DFT (PBEsol) gives As-site Sn (8-fold site) in Sr2Ag4SbAs3 [C222] (sublattice concentration 1/9) a density of states within about 0.4 eV of the Fermi energy of 0.260 states/eV per atom.

r2SCAN meta-GGA gives Cs2Cd2SnTe4 [C2/m] an electron effective mass of 0.34 m₀.

HSEsol+SOC predicts that a (101) surface slab of Sr2Sb2Te (~12 Å thick, indexed on the ordered crystal's axes, outermost Sb replaced by Bi) has an E_vac − E_VBM of 2.70 eV.

DFT (PBEsol) predicts that Au3Al3Se5S [Cm] has an isotropic shear modulus μ (Hill approximation) of 21.71 GPa, an E_Hill of 59.01 GPa, a highest phonon frequency at q = 0 for the cell used in the calculation of 411.1 cm⁻¹, a ΔH_mix relative to AuAlS2 (R-3m) and AuAlSe2 (R-3m) of 6.501 meV/atom, a Hill-averaged Poisson ratio of 0.359 and a longitudinal sound velocity v_l (polycrystalline) of 3.771 km/s.

DFT-LDA gives the Mg2FeGa3 (10-10) surface [P6_3/mmc] (9.0 Å thick layer) a WF of 3.69 eV.

PET-OMat-S (machine-learned potential) predicts that a neutral Ga monovacancy (site 2 of 5) in Ga5AlP2As4 [P3m1] (36-atom simulation cell, with respect to the elemental phases) has a formation energy E_f of 3.71 eV.

r2SCAN meta-GGA gives Ir-site Ag (site 1 of 3) in Y2Ir4CoSi3 [P-4m2] (sublattice concentration 1/16) a lattice constant a of 4.085 Å, a c of 9.971 Å, an average of the 4 shortest interatomic distances from the doping site of 2.543 Å and a relative change in volume per atom of 0.664 %.

r2SCAN+rVV10 predicts that HfZrVSe6 [R3] (remark: doubtful: it includes the strain energy of another functional's geometry) has a formation energy per atom of -1.28 eV atom⁻¹.